Computed values

Within RPBE//rev-vdW-DF2, CO adspecies on the Si-terminated (011) surface of PtSi (cell axes b < a < c) (remark: the same calculation in rev-vdW-DF2 missed its lab check) is found to have an energy of adsorption (negative = exothermic) of -0.34 eV and a formation energy taking CH₄(g), H₂O(g) and H₂(g) as reference states of 2.38 eV. The etch step (*C)3Si(OH) + HCl(g) → (*C)3SiCl + H2O(g) (HCl replacing OH) on OH-terminated 4H-SiC(0001) (one OH per surface Si atom) (0.98 nm² supercell) was studied in transition-state theory on rev-vdW-DF2//r2SCAN+rVV10 (remark: r2SCAN+rVV10 missed its lab check on barriers; on the hexagonally stacked one of this polytype's two terraces; the saddle may be that of another motion), where its log10 of the reaction rate per free site in s⁻¹ from the gas phase at 1 Torr and 25 °C equals -36.0, its log10 of the reaction rate per free site in s⁻¹ from the gas phase at 1 Torr and 250 °C equals -19.4, its log10 of the reaction rate per free site in s⁻¹ from the gas phase at 1 Torr and 600 °C equals -10.4, its log10(k/s⁻¹) for barrier crossing from the adsorbed state at 25 °C equals -30.7, its log10(k/s⁻¹) for barrier crossing from the adsorbed state at 250 °C equals -12.2 and its log10(k/s⁻¹) for barrier crossing from the adsorbed state at 600 °C equals -2.3. Beryllium substituting for aluminum in ordered In₀.₁₂₅Al₀.₈₇₅N (Cm, #8) (ordered-alloy cell, site 4b, N coordination number 4, mean interatomic distance to these N atoms 1.89 Å) was studied in DFT-r2SCAN, where its number of unpaired electrons (q = 0) equals 1 and its number of unpaired electrons (q = -1) equals 0.0. Within B2GP-PLYP-D3(BJ)//ωB97X-D3(BJ), gaseous SeEt2 (name: diethylselenium) (remark: not checked against measurements) is found to have an ionization energy (adiabatic) of 7.97 eV. the gas-phase ligand exchange Ni(tmeda)Cl2 + AlH(CH3)2 → NiH(tmeda)Cl + Al(CH3)2Cl (tmeda: tetramethylethylenediamine) was studied in collision-limit rate theory on r2SCAN-D4//ωB97X-D3(BJ) (remark: not checked against measurements; no saddle was found, and the real rate may be far lower; a ground state's spin is unsure), where its common logarithm of an upper bound on the second-order rate coefficient in cm³ molecule⁻¹ s⁻¹ at 100 °C in the infinite-pressure limit equals -9.5, its common logarithm of an upper bound on the second-order rate coefficient in cm³ molecule⁻¹ s⁻¹ at 200 °C in the infinite-pressure limit equals -9.5, its common logarithm of an upper bound on the second-order rate coefficient in cm³ molecule⁻¹ s⁻¹ at 300 °C in the infinite-pressure limit equals -9.4 and its common logarithm of an upper bound on the second-order rate coefficient in cm³ molecule⁻¹ s⁻¹ at 400 °C in the infinite-pressure limit equals -9.4. the coincidence interface of Al3Sc(111) with Ru(0001) (matched at 3:13 surface cells, rotated by 16.1°, Ru strained by 2.7% and 2.7%) was studied in DFT-r2SCAN (remark: an idealized interface), where its nearest-neighbour Al–Ru distance across the interface equals 2.42 angstrom and its nearest-neighbour Sc–Ru distance across the interface equals 2.45 angstrom. Within ωB97M-V/SMD//B3LYP-D4, HF-mediated Si–Sn bond scission in the SiGeSn model cluster SiH₃-SnH₃ in water (3 additional explicit water molecules, 1 M etchant, associative mechanism) (remark: this method missed its lab check; no saddle was found, so a constrained structure stands in for it) is found to have an Eel(TS2, Si–Sn cleavage) − Eel(separated reactants) of 42.2 kJ mol⁻¹. Within rev-vdW-DF2, CH₃F(ads) on NiSi(111) with Ni/Si termination (remark: this method missed its lab check on binding energies) is found to have an adsorption free energy in the harmonic approximation at 200 °C and 10 Pa of 0.73 eV, an adsorption free energy in the harmonic approximation at 300 °C and 10 Pa of 0.92 eV and an adsorption free energy in the harmonic approximation at 400 °C and 10 Pa of 1.11 eV. Within r2SCAN+rVV10, the reaction O-AlEt2* + H → O-AlEt(CH2CH2)* + H2 (hydrogen abstraction by a radical; following O-H* + AlEt3 → O-AlEt2* + C2H6; the grafted Al is bonded to one O and one OH of the surface) on α-cristobalite SiO2(101) with 4.9 single silanols per nm² (1.63 nm² cell) is found to have a post-reaction HOMO level of the slab relative to E_vac (any gaseous by-product removed) of -4.17 eV, an energy of the slab's lowest unoccupied state relative to the vacuum level after reaction and removal of any gas-phase product of -1.72 eV and a Δμz per cell (z outward, surface after the step minus surface before, any gaseous product removed) of -0.07 e Å. Within RPBE//rev-vdW-DF2, Ir(CH3C(O)CC(CH3)O)(CO)2 adsorbed on Ir(111) precovered with 5.0 O per nm² (1.61 nm² surface supercell) (remark: the same calculation in rev-vdW-DF2 missed its lab check on clean surfaces) is found to have an E_f (vs. Ir(s), CH₄(g), H₂O(g), H₂(g)) of 10.46 eV and an adsorption energy penalty vs. the clean surface (positive = weaker binding) of 0.37 eV. Within optB88-vdW//rev-vdW-DF2, *Al(CH₃)₂Cl + *RhF₆ → *Al(CH₃)₂ClF + *RhF₅ on the mixed Al/Rh-terminated RhAl(110) surface (remark: this method puts whole depositions too far uphill) is found to have an energy of reaction with all species adsorbed separately of -3.96 eV. Within DFT-r2SCAN, an H atom (neighbours Ga at 1.55 Å (which has 3 O); nearest O at 2.71 and 2.74 Å) at an O vacancy holding one H (charge -1; as H on metal; the missing O was bonded to 2 Ga and 1 Zn; nearest metals Ga at 1.6 Å, Zn at 1.6 Å, Ga at 1.9 Å, Zn at 3.6 Å and Ga at 3.8 Å) in InGaZnO₄ (amorphous) (remark: such values missed their lab check, which had only other elements; a learned potential made the glass; metals trap two of the electrons, and in HSE06 such forms are almost never as stable as charge +1; includes a lasting rearrangement of the glass) is found to have a ²H NMR quadrupolar coupling parameter C_Q of 0.079 MHz and a ηQ of 0.01. The step along [1-10] on the (110) surface of WSi2 (C11b structure, unreconstructed, one layer high, from the vicinal (3 3 -2) surface with terraces 11.7 Å wide, lowest-energy edge termination in PBEsol at midway chemical potentials, whose least coordinated atom is Si with 5 neighbours, with 1 more Si atom per period than the crystal and its terraces would have) was studied in RPBE on rescaled PBEsol geometries (remark: rough, as it depends on the slab's thickness; such dipoles came out smaller than the few measured ones), where its dipole moment per step-edge period μ_step (positive for a work function decrease) equals -0.096 D. Within PBEsol on r2SCAN+rVV10 geometries, a free-standing (001) film of 6 cation layers cut from polar orthorhombic (Pca21) HfO2 (polar axis c, 1×2 cell, with 2 × (OH⁻ added on the positive face and H⁺ added on the negative face), doped with 1 Y for Hf and 1 interstitial H per 52 Å² cell, dopants in the outermost cation layer at the polarization's negative face) (remark: not checked against measurements) is found to have a solution energy (taking up bixbyite Y2O3 and H2O and giving off monoclinic HfO2) of -1.614 eV per Y. the gas-phase dissociation Ni(EtCp)2⁻ (rearranged) → Ni(EtCp) + EtCp⁻ was studied in ωB97M-V//ωB97X-D3(BJ) (remark: not checked against measurements), where its dissociation energy at 0 K equals 2.41 eV. Within HSE06 on r2SCAN geometries, P63mc 4H-SiC with 2.08% Ga occupancy of the Si sublattice (1.0×10²¹ cm⁻³) (neutral impurity under periodic boundary conditions, hexagonal-layer site surrounded by 4 C, site-symmetry group 3m, cell held at the undoped r2SCAN lattice, without spin-orbit coupling) (remark: not checked against measurements; another form is close in energy, and other methods may prefer it) is found to have a ratio of doped to pristine band group velocity at the Fermi level, with supercell folding corrected for of 0.95, an unfolded-band spectral weight at kF of 83 %, a fraction of the band's weight on gallium at the Fermi surface of 4.0 % and a host band weight on the substitution site before doping (at the Fermi surface) of 0.5 %.